DFT results

Calculations on a F-for-O substitution complexed with interstitial H in low quartz (SiO2) (net spin 1 μB at charge -1 and 0 μB at charge -2) with r2SCAN (remark: it has rearranged away from the named sites; one charge is never the lowest (negative U); the pair isn't bound at some charges) yield a mass-weighted lattice relaxation ΔQ between the -1 and -2 charge states of 3.85 amu^½ Å and a peak atomic displacement for the -1/-2 charge-state pair of 0.66 Å.
Calculations on Al on Ga's site next to a vacancy of Ga in wurtzite GaN (space group P63mc) (net spin 2 μB at charge +1 and 3 μB at charge 0, in a metastable form at charge +1) with HISS (remark: may be a broken-symmetry spin state; the spin is unsure) yield a mass-weighted lattice relaxation ΔQ between the +1 and 0 charge states of 1.74 amu^½ Å and a peak atomic displacement for the +1/0 charge-state pair of 0.14 Å.
Calculations on a C-for-Al substitution in α-Al2O3 (space group R-3c, No. 167) (net spin 2 μB at charge +3 and 1 μB at charge +2) with DD-r²SCAN yield a mass-weighted lattice relaxation ΔQ between the +3 and +2 charge states of 1.66 amu^½ Å and a peak atomic displacement for the +3/+2 charge-state pair of 0.18 Å.
Calculations on the O vacancy complexed with interstitial H in monoclinic HfO2 (on the O site with 4 Hf neighbours at a mean 2.20 Å, net spin 1 μB at charge 0 and 0 μB at charge -1, in a metastable form at charge 0) with HISS (remark: one charge is never the lowest (negative U)) yield a mass-weighted lattice relaxation ΔQ between the 0 and -1 charge states of 4.37 amu^½ Å and a peak atomic displacement for the 0/-1 charge-state pair of 1.57 Å.
With r2SCAN, we obtain for Ge on Cd's site in zinc-blende CdTe (space group F-43m) (net spin 0 μB at charge +2 and 1 μB at charge +1) a mass-weighted lattice relaxation ΔQ between the +2 and +1 charge states of 3.91 amu^½ Å and a peak atomic displacement for the +2/+1 charge-state pair of 0.13 Å.
With DD-r²SCAN, we obtain for Mg on Si's site next to Ti on Si's site in beta-Si3N4 (space group P63/m) (net spin 1 μB at charge +1 and 0 μB at charge 0) a mass-weighted lattice relaxation ΔQ between the +1 and 0 charge states of 1.18 amu^½ Å and a peak atomic displacement for the +1/0 charge-state pair of 0.12 Å.
With HSE06, we obtain for H interstitial close to the Si(001)/HfSiO4 interface (0.2 Å into the amorphous HfSiO4 from interface 1, the upper (001) face of Si against HfSiO4, bonded to 1 Hf + 1 Si at charge +1, bonded to 1 Si at charge -1) (remark: one site in one model; one charge is only metastable; includes a wider rearrangement of the stack; not converged with the cell's size; this method missed its lab check; includes rebonding) a 1D configuration coordinate offset ΔQ, charge states +1/-1 of 15.5 amu^½ Å.
With HISS, we obtain for a Ni-for-Sn substitution in cassiterite (SnO2) (net spin 0 μB at charge 0 and 1 μB at charge -1, in a metastable form at charge -1) a mass-weighted lattice relaxation ΔQ between the 0 and -1 charge states of 1.80 amu^½ Å and a peak atomic displacement for the 0/-1 charge-state pair of 0.17 Å.